First-principles data

At the r2SCAN meta-GGA level, a Ga vacancy near the interface of SiO2 on the polar faces of Al0.25Ga0.75N (5.8 Å into the Al0.25Ga0.75N from interface 1, the metal face, (0001), of Al0.25Ga0.75N against SiO2, at a site bonded to 4 N) (remark: one site in one model; the defect moves or rebonds away from this site; not converged with the cell's size; a broken-symmetry spin state; the same calculation in HSE06 missed its lab check) shows a transition level above valence band of Al0.25Ga0.75N (+2/0) of 0.27 eV.

At the TASK level, interstitial oxygen close to the interface between Al2O3 and Al0.25Ga0.75N(0001) (5.4 Å into the Al0.25Ga0.75N from interface 2, the N face, (000-1), of Al0.25Ga0.75N against Al2O3, bonded to 2 Al + 2 Ga at charge +2, bonded to 2 Al + 1 N at charge 0) (remark: one site in one model; includes a wider rearrangement of the stack; the defect moves or rebonds away from this site; the same calculation in HSE06 missed its lab check) shows a transition level above valence band of Al0.25Ga0.75N (+2/0) of 0.97 eV.

At the TASK level, a Ga dangling bond (backed by three N) with the Ga replaced by Ge, near the interface of Si3N4 on the polar faces of Al0.25Ga0.75N (depth 0.6 Å in Al0.25Ga0.75N from interface 1 between metal-polar (0001) Al0.25Ga0.75N and Si3N4) (remark: one site in one model; one charge is only metastable; the carrier is trapped on other atoms nearby; the same calculation in HSE06 missed its lab check) shows a transition level above valence band of Al0.25Ga0.75N (0/-1) of 3.80 eV and a transition level above valence band of Al0.25Ga0.75N (-1/-2) of 4.07 eV.